Relaxed structures from a DFT study of B on Al's site at the Al core of the 30° Shockley partial in AlAs (F-43m)

They can include metastable forms and reference structures, such as a clean host or a free molecule. Learned potentials proposed many of the starting structures, and made any amorphous part.

The defect in the dipole's cell (Al287As288B), relaxed in r2SCAN:
576
Lattice="21.4726 -19.6914 0.9582 20.3661 19.6914 -0.876 0 0 16.0645" pbc="T T T"
As 12.512 9.427 -0.379
Al 28.773 10.225 -0.31
Al 14.845 10.25 -0.261
As 17.216 6.147 -0.206
As 24.186 6.132 -0.176
Al 26.499 6.943 -0.231
Al 19.542 6.955 -0.173
As 19.512 9.413 -0.186
As 26.466 9.4 -0.233
Al 21.834 10.224 -0.18
As 14.865 12.719 -0.24
Al 17.203 13.522 -0.156
Al 24.148 13.497 -0.174
Al 17.286 3.691 -0.139
Al 24.259 3.675 -0.121
As 21.833 12.684 -0.143
As 17.262 15.983 -0.067
As 24.168 15.957 -0.095
Al 15.239 0.418 0.038
Al 22.075 0.4 0.028
Al 19.596 16.811 -0.041
As 12.993 -0.461 0.127
Al 26.93 -2.845 0.211
Al 13.016 -2.926 0.282
As 31.702 -3.579 0.354
Al 10.745 -6.313 0.468
Al 31.674 -6.066 0.465
As 10.779 -3.9 0.473
As 8.404 -7.022 0.596
Al 6.101 -2.905 0.715
Al 34.049 -2.808 0.833
As 6.144 -0.43 0.855
Al 3.903 0.443 0.962
As 41.237 -0.415 1.058
Al 38.925 0.414 1.115
As 4.233 2.887 1.212
As 34.211 -0.374 1.254
Al 6.593 3.689 1.275
As 6.652 6.15 1.374
Al 34.538 3.748 1.486
As 34.584 6.197 1.517
As 32.237 3.005 1.628
Al 8.998 6.941 1.552
Al 29.976 6.958 1.632
Al 11.344 10.275 1.606
As 11.439 2.82 1.665
As 13.705 6.144 1.707
As 29.949 9.415 1.665
As 9.595 -0.616 1.76
Al 13.763 3.684 1.783
Al 27.739 3.671 1.816
As 20.708 6.135 1.842
As 27.672 6.131 1.762
Al 23.027 6.947 1.833
Al 16.036 6.966 1.787
As 16.016 9.428 1.762
As 22.993 9.405 1.823
Al 18.347 10.237 1.819
Al 25.309 10.215 1.784
As 25.299 12.672 1.817
As 30.09 -0.428 1.898
As 18.459 2.864 1.891
As 25.432 2.856 1.884
Al 20.779 3.677 1.902
As 18.357 12.699 1.856
Al 20.682 13.514 1.874
Al 23.051 16.805 1.938
As 23.285 -0.417 2.026
Al 25.603 0.401 1.978
As 20.73 15.976 1.961
As 16.309 -0.414 2.101
Al 11.785 0.405 2.054
Al 18.614 0.41 2.054
As 18.745 -16.817 2.212
Al 21.063 -15.988 2.173
As 21.138 -13.527 2.249
Al 21.144 -6.145 2.249
As 21.089 -3.687 2.177
Al 16.44 -2.873 2.21
Al 23.409 -2.872 2.177
Al 16.525 -12.691 2.313
Al 23.462 -12.707 2.257
As 16.532 -10.235 2.335
As 23.491 -10.245 2.283
Al 18.846 -9.42 2.288
Al 25.819 -9.428 2.325
As 18.826 -6.962 2.268
As 25.815 -6.967 2.294
As 14.141 -3.71 2.309
As 28.106 -3.684 2.263
Al 30.431 -2.826 2.295
Al 32.217 0.66 2.322
Al 14.182 -6.171 2.352
Al 28.143 -6.141 2.362
Al 9.564 -3.019 2.399
As 30.494 -10.271 2.465
Al 11.897 -9.465 2.464
As 11.882 -7.014 2.497
As 32.838 -6.936 2.508
Al 7.243 -6.214 2.616
Al 35.181 -6.149 2.729
As 7.255 -3.761 2.672
Al 7.495 0.414 2.74
As 35.236 -3.691 2.824
Al 37.587 -2.881 2.916
As 2.819 -0.42 2.975
Al 0.52 0.42 3.033
As 37.808 -0.428 3.126
Al 35.51 0.378 3.244
As 7.816 2.825 3.268
As 35.659 2.859 3.457
Al 33.435 6.991 3.546
Al 10.186 3.595 3.606
As 10.179 6.079 3.59
As 12.51 9.424 3.638
Al 31.147 3.812 3.675
As 31.108 6.244 3.661
Al 12.509 6.947 3.692
Al 28.792 10.217 3.693
As 14.943 2.859 3.83
As 28.892 2.853 3.82
As 17.209 6.14 3.81
As 24.2 6.131 3.835
Al 26.514 6.948 3.777
Al 19.537 6.953 3.842
As 19.512 9.413 3.828
As 26.477 9.406 3.778
Al 14.844 10.244 3.764
Al 21.836 10.228 3.834
As 14.862 12.709 3.795
Al 24.161 13.509 3.84
As 21.957 2.857 3.916
Al 17.276 3.68 3.879
Al 24.268 3.672 3.889
As 21.843 12.691 3.869
Al 17.197 13.518 3.87
As 24.213 15.975 3.916
As 26.697 -0.423 4.038
Al 22.117 0.403 4.028
Al 29 0.377 3.951
As 17.249 15.978 3.97
Al 19.58 16.806 3.985
As 19.812 -0.416 4.051
Al 15.086 0.41 4.076
As 22.211 -16.811 4.176
Al 17.593 -15.994 4.239
Al 24.544 -15.984 4.184
As 17.613 -3.694 4.213
As 24.58 -3.696 4.209
Al 19.921 -2.872 4.177
Al 26.904 -2.87 4.239
As 12.748 -0.429 4.191
As 17.667 -13.529 4.306
As 24.623 -13.523 4.268
Al 19.981 -12.706 4.267
Al 26.957 -12.707 4.33
As 20.001 -10.244 4.293
As 26.994 -10.242 4.346
Al 22.322 -9.426 4.288
As 15.357 -6.975 4.344
As 22.308 -6.966 4.266
Al 17.665 -6.151 4.279
Al 24.633 -6.153 4.288
Al 12.958 -2.886 4.302
As 13.072 -10.257 4.445
Al 15.377 -9.43 4.355
Al 29.33 -9.421 4.45
As 29.345 -6.945 4.395
As 31.705 -3.585 4.377
Al 10.691 -6.158 4.489
Al 31.674 -6.073 4.484
As 10.646 -3.664 4.502
As 8.401 -7.014 4.606
Al 6.171 -2.902 4.725
Al 34.078 -2.844 4.84
As 6.424 -0.434 4.819
Al 4.078 0.412 4.946
Al 32.278 0.664 4.909
As 41.194 -0.421 5.106
Al 38.894 0.415 5.186
As 4.261 2.869 5.216
As 34.414 -0.44 5.293
Al 6.609 3.676 5.273
As 6.66 6.141 5.378
Al 34.564 3.751 5.492
As 34.594 6.2 5.538
Al 9.002 6.938 5.562
Al 11.344 10.274 5.622
As 11.394 2.79 5.705
As 32.277 2.995 5.667
As 13.693 6.124 5.726
Al 29.961 6.993 5.695
As 29.943 9.44 5.7
Al 13.739 3.658 5.808
Al 27.724 3.679 5.815
As 27.664 6.14 5.783
Al 23.03 6.944 5.842
Al 16.028 6.952 5.804
As 16.015 9.415 5.781
As 22.993 9.402 5.835
Al 18.346 10.229 5.834
Al 25.31 10.21 5.796
As 25.295 12.666 5.834
As 18.465 2.864 5.901
As 25.421 2.856 5.906
Al 20.784 3.676 5.913
As 20.711 6.134 5.854
As 18.363 12.689 5.87
Al 20.687 13.51 5.886
Al 23.06 16.808 5.94
As 30.271 -0.366 5.962
Al 18.632 0.41 6.033
Al 25.552 0.399 6.039
As 20.74 15.972 5.969
As 16.332 -0.42 6.052
As 23.249 -0.423 6.067
As 18.735 -16.815 6.237
Al 21.054 -15.986 6.195
As 21.081 -3.691 6.201
Al 16.442 -2.876 6.209
Al 23.398 -2.877 6.199
As 21.136 -13.525 6.268
Al 16.532 -12.688 6.33
Al 23.458 -12.7 6.275
As 23.491 -10.239 6.3
Al 18.846 -9.42 6.308
Al 25.82 -9.423 6.343
As 18.823 -6.962 6.291
As 25.82 -6.961 6.311
Al 21.14 -6.148 6.269
As 14.144 -3.715 6.286
As 28.123 -3.669 6.279
Al 30.451 -2.795 6.316
Al 11.655 0.39 6.272
As 16.534 -10.233 6.358
As 11.885 -7.014 6.445
Al 14.187 -6.173 6.352
Al 28.15 -6.132 6.378
As 30.495 -10.275 6.48
Al 11.897 -9.462 6.452
As 32.833 -6.938 6.529
Al 7.24 -6.23 6.638
Al 9.536 -3.016 6.635
As 7.232 -3.78 6.722
Al 35.173 -6.144 6.761
As 35.212 -3.682 6.876
Al 37.564 -2.871 6.949
As 2.857 -0.415 6.926
Al 0.556 0.419 7.013
Al 7.362 0.438 6.961
As 37.727 -0.411 7.198
As 9.537 -0.608 7.255
As 7.777 2.859 7.305
Al 35.414 0.44 7.368
As 35.651 2.896 7.495
Al 10.163 3.612 7.636
As 10.171 6.091 7.609
Al 33.428 6.997 7.562
Al 31.137 3.718 7.707
As 31.123 6.178 7.683
Al 12.506 6.948 7.708
As 12.512 9.423 7.653
Al 28.774 10.224 7.72
As 14.966 2.861 7.842
As 28.857 2.883 7.837
As 17.217 6.145 7.825
Al 26.5 6.945 7.797
As 19.514 9.411 7.844
As 26.466 9.401 7.796
Al 14.847 10.241 7.78
Al 21.836 10.223 7.849
As 14.87 12.707 7.812
Al 29.068 0.44 7.941
As 21.946 2.855 7.935
Al 17.287 3.69 7.891
Al 24.258 3.673 7.908
As 24.187 6.13 7.853
Al 19.543 6.953 7.856
As 21.835 12.682 7.887
Al 17.206 13.515 7.882
Al 24.149 13.496 7.856
As 24.17 15.956 7.934
As 26.759 -0.411 8.042
As 17.268 15.974 7.975
Al 19.601 16.807 7.997
As 19.766 -0.414 8.077
Al 15.24 0.417 8.069
Al 22.078 0.4 8.059
As 22.225 -16.812 8.183
Al 24.556 -15.985 8.188
As 17.593 -3.689 8.232
As 24.586 -3.689 8.224
Al 19.905 -2.87 8.196
As 12.994 -0.461 8.158
Al 17.597 -15.99 8.268
As 17.669 -13.527 8.326
As 24.627 -13.525 8.276
Al 19.983 -12.705 8.286
Al 26.963 -12.717 8.341
As 20.005 -10.243 8.311
Al 22.324 -9.424 8.306
As 22.313 -6.965 8.283
Al 17.653 -6.148 8.298
Al 24.637 -6.148 8.304
Al 13.017 -2.925 8.313
Al 26.911 -2.862 8.251
As 26.995 -10.25 8.36
Al 15.365 -9.427 8.373
As 15.34 -6.968 8.364
As 29.34 -6.95 8.412
As 31.685 -3.589 8.403
As 13.05 -10.237 8.463
Al 29.329 -9.426 8.465
Al 10.746 -6.313 8.499
Al 31.667 -6.073 8.504
As 10.78 -3.9 8.504
As 8.404 -7.024 8.627
Al 6.103 -2.906 8.744
Al 34.032 -2.791 8.883
As 6.146 -0.431 8.885
Al 3.905 0.443 8.994
As 41.255 -0.421 9.11
Al 38.948 0.408 9.182
As 4.234 2.886 9.243
As 34.127 -0.347 9.332
Al 6.593 3.688 9.307
As 6.652 6.149 9.407
Al 34.537 3.744 9.534
As 34.584 6.194 9.553
Al 8.998 6.94 9.586
Al 11.347 10.271 9.638
As 11.439 2.82 9.697
As 32.246 2.964 9.722
As 13.706 6.142 9.739
Al 29.961 6.989 9.695
As 29.942 9.438 9.712
As 9.595 -0.616 9.789
Al 13.763 3.683 9.815
As 27.661 6.147 9.8
Al 16.038 6.96 9.82
As 16.02 9.421 9.799
Al 25.309 10.216 9.814
As 25.3 12.673 9.847
As 18.458 2.863 9.922
As 25.416 2.858 9.922
Al 20.777 3.677 9.932
Al 27.714 3.689 9.855
As 20.707 6.134 9.873
Al 23.026 6.947 9.862
As 22.993 9.405 9.854
Al 18.35 10.232 9.852
As 18.364 12.692 9.889
Al 20.688 13.509 9.906
As 30.117 -0.411 9.999
Al 25.579 0.403 10.038
As 20.738 15.97 9.995
Al 23.057 16.803 9.971
As 16.307 -0.414 10.133
As 23.268 -0.419 10.071
Al 11.785 0.405 10.085
Al 18.613 0.41 10.085
As 18.76 -16.82 10.248
Al 21.073 -15.988 10.207
As 21.085 -3.689 10.212
Al 16.44 -2.872 10.243
Al 23.403 -2.873 10.215
As 21.141 -13.527 10.284
Al 16.525 -12.693 10.346
Al 23.464 -12.707 10.29
As 23.49 -10.246 10.316
Al 18.845 -9.421 10.321
As 18.825 -6.963 10.302
As 25.812 -6.968 10.328
Al 21.142 -6.147 10.283
As 14.141 -3.708 10.342
As 28.096 -3.687 10.299
Al 30.415 -2.823 10.34
As 16.532 -10.237 10.368
Al 25.818 -9.429 10.357
Al 14.182 -6.169 10.385
Al 28.14 -6.144 10.394
Al 9.565 -3.018 10.43
As 30.495 -10.273 10.499
Al 11.895 -9.458 10.501
As 11.882 -7.008 10.531
As 32.84 -6.942 10.54
Al 7.243 -6.213 10.647
As 7.255 -3.76 10.703
Al 32.185 0.677 10.661
Al 35.176 -6.135 10.768
Al 7.497 0.414 10.771
As 35.223 -3.668 10.871
Al 37.583 -2.887 10.951
As 2.832 -0.423 11.011
Al 0.538 0.419 11.073
As 37.781 -0.434 11.178
Al 35.481 0.379 11.286
As 7.817 2.825 11.3
As 35.69 2.856 11.48
Al 10.187 3.595 11.638
As 10.181 6.079 11.623
Al 33.432 6.99 11.578
Al 31.134 3.814 11.719
As 31.107 6.244 11.709
Al 12.511 6.946 11.725
As 12.512 9.422 11.671
Al 28.783 10.234 11.735
As 28.871 2.875 11.849
As 17.21 6.137 11.843
Al 26.502 6.958 11.814
As 26.471 9.414 11.813
Al 14.845 10.244 11.795
As 14.866 12.712 11.822
As 14.943 2.859 11.863
Al 17.276 3.678 11.913
Al 24.256 3.678 11.924
As 24.191 6.136 11.869
Al 19.538 6.951 11.875
As 19.515 9.411 11.861
Al 21.837 10.226 11.867
As 21.846 12.688 11.903
Al 17.202 13.514 11.9
Al 24.164 13.507 11.873
As 24.217 15.973 11.949
Al 28.998 0.404 12.006
As 21.948 2.859 11.95
As 17.256 15.973 11.998
Al 19.586 16.804 12.015
As 19.801 -0.418 12.086
As 26.701 -0.415 12.088
Al 15.085 0.41 12.108
Al 22.102 0.404 12.067
As 22.219 -16.811 12.211
Al 24.55 -15.982 12.217
As 17.61 -3.696 12.247
As 24.584 -3.691 12.245
Al 19.917 -2.873 12.212
As 12.746 -0.428 12.223
Al 17.615 -15.99 12.27
As 17.67 -13.528 12.338
As 24.626 -13.521 12.301
Al 19.983 -12.703 12.3
As 20.003 -10.242 12.327
Al 22.323 -9.423 12.322
As 22.311 -6.963 12.3
Al 17.663 -6.154 12.312
Al 24.637 -6.147 12.323
Al 12.958 -2.884 12.335
Al 26.908 -2.859 12.278
Al 26.959 -12.705 12.364
As 26.996 -10.239 12.379
Al 15.375 -9.433 12.388
As 15.355 -6.978 12.377
As 29.345 -6.942 12.426
As 31.7 -3.602 12.393
As 13.07 -10.259 12.479
Al 29.33 -9.419 12.483
Al 10.69 -6.153 12.524
Al 31.676 -6.083 12.514
As 10.645 -3.661 12.536
As 8.397 -7.002 12.643
Al 6.174 -2.902 12.757
Al 34.025 -2.764 12.853
As 6.431 -0.434 12.852
B 32.268 0.701 12.899
Al 4.088 0.413 12.98
As 41.197 -0.422 13.135
Al 38.9 0.417 13.211
As 34.115 -0.287 13.273
As 4.264 2.87 13.251
Al 6.612 3.678 13.306
As 6.663 6.143 13.411
Al 34.538 3.691 13.494
As 32.287 2.739 13.582
As 34.569 6.153 13.561
Al 9.004 6.941 13.595
As 11.395 2.791 13.738
Al 29.954 7.002 13.728
As 29.939 9.448 13.734
Al 11.348 10.276 13.654
Al 13.739 3.658 13.841
Al 27.711 3.69 13.845
As 13.694 6.124 13.76
As 27.657 6.149 13.816
Al 16.029 6.951 13.837
As 16.016 9.415 13.811
Al 25.307 10.212 13.833
As 30.507 -0.247 13.865
As 18.463 2.864 13.936
As 25.411 2.86 13.937
Al 20.781 3.677 13.949
As 20.709 6.134 13.889
Al 23.027 6.946 13.878
As 22.991 9.403 13.871
Al 18.348 10.228 13.867
As 18.365 12.689 13.903
As 25.294 12.667 13.87
Al 20.688 13.51 13.919
As 20.743 15.971 14.001
Al 23.062 16.808 13.973
As 16.328 -0.421 14.086
As 23.24 -0.423 14.1
Al 18.626 0.41 14.069
Al 25.54 0.403 14.073
Al 21.064 -15.982 14.228
As 21.08 -3.693 14.235
Al 16.44 -2.877 14.242
Al 23.398 -2.875 14.234
As 18.746 -16.813 14.27
As 21.141 -13.52 14.301
Al 23.463 -12.692 14.308
As 23.5 -10.229 14.332
Al 18.838 -9.429 14.34
As 18.82 -6.969 14.324
As 25.841 -6.937 14.343
Al 21.138 -6.151 14.302
As 14.142 -3.716 14.319
As 28.172 -3.613 14.307
Al 30.513 -2.712 14.318
Al 11.655 0.391 14.306
Al 16.512 -12.713 14.359
As 16.524 -10.252 14.389
Al 25.83 -9.406 14.376
Al 14.186 -6.174 14.385
Al 28.176 -6.093 14.408
As 30.498 -10.272 14.512
Al 11.895 -9.462 14.485
As 11.884 -7.014 14.478
As 32.839 -6.936 14.557
Al 7.237 -6.225 14.676
Al 9.536 -3.015 14.669
Al 35.171 -6.116 14.77
As 7.231 -3.776 14.758
As 35.207 -3.64 14.863
Al 37.565 -2.864 14.964
As 2.86 -0.415 14.956
Al 0.559 0.421 15.04
Al 7.363 0.439 14.996
As 37.679 -0.402 15.183
As 9.537 -0.607 15.291
Al 35.356 0.457 15.31
As 7.778 2.86 15.338
As 35.647 2.902 15.511
Al 31.167 3.646 15.626
As 10.172 6.092 15.641
Al 33.425 6.983 15.584
Al 10.164 3.613 15.669
As 31.136 6.125 15.668
Al 12.507 6.95 15.741
As 28.868 2.879 15.844
Al 29.142 0.443 15.866
As 14.966 2.861 15.876
As 26.805 -0.396 16.035
As 21.947 2.856 15.97
As 19.763 -0.415 16.11
As 22.226 -16.811 16.218
Al 24.557 -15.983 16.221
Al 19.904 -2.871 16.229
Al 17.595 -15.987 16.292
As 24.629 -13.522 16.308
Al 19.981 -12.703 16.316
As 20.006 -10.241 16.342
Al 22.327 -9.42 16.337
As 22.319 -6.96 16.314
Al 17.651 -6.151 16.329
Al 24.645 -6.14 16.335
As 17.592 -3.691 16.264
As 24.603 -3.68 16.253
As 17.665 -13.525 16.355
Al 26.965 -12.713 16.372
As 26.999 -10.244 16.392
Al 15.362 -9.433 16.403
As 15.339 -6.974 16.395
As 29.347 -6.939 16.442
As 13.049 -10.249 16.49
Al 29.332 -9.418 16.495
